Computed values

Compound  Symmetry  Case  Theory  Remark  Result
OH-terminated α-cristobalite SiO₂(101) bearing 4.9 single Si–OH groups per square nanometer  -  O atom (in C8H21HfO4; bonded to C and Hf; one of 3 alike) of reacted Hf(OEt)4 (turned into C8H21HfO4 (with H from the slab, on O)), at a coverage of 0.61/nm²  PBEsol ΔSCF on r2SCAN+rVV10 geometries  not checked against measurements; other products may be lower  core-level O 1s binding-energy shift (relative to O bonded to C and Hf in gaseous Hf(OEt)4, a mean over 4 such atoms) -0.47 eV
HfB₂  P6/mmm  Li on the Hf site (Li_Hf)  optB86b-vdW on r2SCAN geometries  not checked against measurements; may not be converged with the cell's size  heat of solution of lithium (references: bulk Li and bulk Hf) 2.64 eV
monoclinic HfO₂  P2₁/c  Zr–Cu defect pair (Zr_Hf–Cuᵢ), charge +2, spin 1/2, about C1 symmetry, nucleus: Cu with 4 O at 1.90 to 1.91 Å and 2 Hf at 2.55 Å, part of the defect and with the most spin  HSE06  transition-metal guests' couplings missed their lab check; much of the isotropic part may be the PAW potential's error; the orbital term is left out, and may be large  isotropic ⁶³Cu HFCC -375 MHz
*C₂H₅ → *CH₃CH + *H over Ir(100)  -  -  optB88-vdW//rev-vdW-DF2  the same calculation in rev-vdW-DF2 missed its lab check  transition-state energy relative to the adsorbed reactant 0.19 eV
a free-standing (001) film of 6 cation layers cut from polar orthorhombic (Pca21) Hf0.5Zr0.5O2  -  polar axis c, Hf and Zr in alternate planes, 1×2 cell, with 2 × (OH⁻ added on the positive face and H⁺ added on the negative face), doped with 1 N for O and 1 F for O per 53 Å² cell, dopants in the outermost cation layer at the polarization's positive face  r2SCAN+rVV10  not checked against measurements; includes a lasting rearrangement of the host; sensitive to the arrangement of H  change in vacuum-level offset upon doping (positive-polarization face minus negative-polarization face) -0.52 eV
single magnesium adatom on the silicon (100)-(2×1) surface with one chlorine atom bonded to every dimer atom  -  -  r2SCAN+rVV10  this method missed its lab check on barriers; the adatom is metastable, as it's lower once it enters or rearranges the surface; it may sink or react before it hops; may depend on the cell and k-mesh  minimum activation energy for surface diffusion by hopping 0.912 eV
non-crystalline Ga-Zn oxide of metal composition Ga:Zn = 1:1  -  O atom (bonded to 2 Ga and 1 Zn; 3.51 Å from the defect) at an O vacancy with one H 2.8 Å away (charge -1; as H on metal; the missing O was bonded to 2 Ga and 1 Zn; the metals nearest to the vacant site are Ga at 1.5 Å, Zn at 1.9 Å, Ga at 2.1 Å, Zn at 3.3 Å and Ga at 3.4 Å)  HSE06 on r2SCAN geometries  such values missed their lab check; a learned potential made the glass; metals trap two of the electrons  NQCC C_Q for ¹⁷O 5.27 MHz
SiO₂ layer on the 4H-SiC(1-100) surface  -  added C atom (bonded to 3 C at 1.50 to 1.55 Å; 2.3 Å into the 4H-SiC from the interface) at C on Si's site (charge +1; spin moment 1 μB; 2.3 Å into the 4H-SiC from the interface) in a stack  HSE06  one small model of the interface  IAO-derived net atomic charge q(C) in the ground state 0.20 e